Calculated properties

We ran one-shot HSE06 on r2SCAN+rVV10 orbitals and geometries on an unsupported 6-cation-layer (001) slab cleaved from ferroelectric o-Hf₀.₅Zr₀.₅O₂ (Pca21) (polar axis c, Hf and Zr in alternate planes, with 1 × (O replaced by 2 Cl) on each face per 26 Å² cell, faces named by its polarization as cut) (remark: not checked against measurements; the film left that phase as it relaxed, and what it became depends on the search; rough, as the bare film leaves this phase) and found that its reaction energy relative to the bare film per O replaced by 2 Cl, consuming HCl and releasing H₂O (negative if favorable) is -0.600 eV. We ran HSE06 on r2SCAN+rVV10 geometries on an unsupported 6-cation-layer (001) slab cleaved from ferroelectric o-ZrO₂ (Pca21) (polar axis c, at +1.5% biaxial strain, with 1 × (OH⁻ added on the positive face and H⁺ added on the negative face) per 27 Å² cell) (remark: not checked against measurements; rough, as the bare film leaves this phase) and found that its H₂O uptake energy of the bare film, normalised to the number of charge pairs placed on its faces (negative if favourable) is -0.452 eV. We ran one-shot HSE06 on r2SCAN+rVV10 orbitals and geometries on a free-standing (101) film of 8 cation layers cut from polar orthorhombic (Pca21) HfO2 (polar axis c, with 1 × (O²⁻ added on the positive face and O²⁻ taken off on the negative face) per 36 Å² cell) (remark: not checked against measurements; includes the effect of the field from its faces' net charge; the bare film is only metastable) and found that its per-pair energy of adding charges to the surfaces of the bare film (negative means energetically favourable) is -0.258 eV.